Simulation summary

Task: estimate the r2SCAN meta-GGA result for O₁₅Pb₅Ti₂Zr₃ (R3m, #160).
Answer: electron mass (in the ab plane) 3.6 m_e and electron mass (along c) 26 m_e

Task: estimate the r2SCAN meta-GGA result for CaLiO₅Pu (C2/c, #15).
Answer: volume 13.8 Å³/atom

Q: What does r2SCAN+rVV10 give for H₆N₂Se₄Zn (P2₁, #4)?
A: The energy above hull is 0.0 meV/atom, the cohesive energy is 3.16 eV/atom and the density is 3.64 g/cm³.

Task: estimate the r2SCAN+SOC result for Br₂K₅O₄Sb (Amm2, #38).
Answer: r2SCAN gap with the coupling 2.86 eV

Q: What does r2SCAN+U give for CrMgO₆Y₂ (P1̄, #2)?
A: The elastic constant (C11) is 234 GPa, the elastic constant (C12) is 130 GPa, the elastic constant (C13) is 122 GPa, the elastic constant (C22) is 329 GPa, the elastic constant (C23) is 107 GPa and the elastic constant (C33) is 243 GPa.

Task: estimate the HSE06 hybrid DFT result for MnO₃S (R3̄, #148).
Answer: calculated band gap 5.51 eV

Task: estimate the r2SCAN meta-GGA result for KS₈Sc₅ (C2/m, #12).
Answer: mean Bader charge (K) 0.88 e, mean Bader charge (Sc) 1.87 e and mean Bader charge (S) -1.28 e

Q: What does r2SCAN+U give for Cs4UBr7 (C2/m)?
A: The mean electron mass is 2.00 m_e.

Q: What does r2SCAN meta-GGA give for Fe₅RuV₆ (Immm, #71)?
A: The resistivity times mean free path along worst axis is 12.3 ×10⁻¹⁶ Ω m² and the spin polarisation of current is 19 %.

Task: estimate the r2SCAN+SOC result for Cr₂Pd₉V (P4/mmm, #123).
Answer: magnetic anisotropy constant 0.44 MJ/m³, magnetic anisotropy energy 0.16 meV per magnetic atom and spin magnetisation 0.09 T

Q: What does r2SCAN meta-GGA give for CaGa₅Pd (P4/mmm, #123)?
A: The states at the Fermi level per eV per atom of its element (Ca 3d) is 0.24, the states at the Fermi level per eV per atom of its element (Pd 4d) is 0.16, the states at the Fermi level per eV per atom of its element (Ga 4s) is 0.072 and the states at the Fermi level per eV per atom of its element (Ga 4p) is 0.25.

Q: What does r2SCAN meta-GGA give for CeFeSi-type GeTbTi?
A: The interband ε2 (0.5 eV) is 15, the interband ε2 (0.75 eV) is 16, the interband ε2 (1 eV) is 16, the interband ε2 (1.25 eV) is 22, the interband ε2 (1.5 eV) is 17 and the interband ε2 (2 eV) is 19.